Task: estimate the DFT-r2SCAN result for an ordered alloy formed by replacing 1 out of every 16 Mo atoms with Zr in molybdenum (Im-3m) (neutral Mo15Zr cell of symmetry Pm-3m, in tension along [100], other stresses relaxed).
Answer: volume change (at 1% tensile strain) 0.5 %, volume change (at 2.5% tensile strain) 1.2 %, volume change (at 5% tensile strain) 2.4 %, volume change (at 7.5% tensile strain) 3.6 %, volume change (at 10% tensile strain) 4.6 % and volume change (at 11.2% tensile strain) 5.0 %